inverse perovskite LiBaH₃ by PBEsol => average ε_∞ 5.324, static refractive index n(0) averaged over directions 2.307, refractive index difference n_e − n_o 0.000
ordered Hf₀.₇₅Zr₀.₂₅O₂ (I-42m), neutral Zr antisite on the Hf site (site 1 of 2), 24 atoms/cell by TPSS => theoretical largest eigenvalue gap in the neighborhood of the Fermi level 4.495 eV, theoretical energy gap between occupied and unoccupied states 4.495 eV
shandite Rh₃Sn₂S₂ (R-3m), Bi atom occupying a S lattice site, 1 of 8 replaced by SCAN (remark: doubtful) => density of states N(E) averaged over approximately E_F ± 0.4 eV 0.420 states/eV per atom
BaMgGe (P4/nmm), (100) face, t_film = 4.6 Å by MACE-MPA-0 (machine-learned potential) => specific surface energy 0.51 J/m^2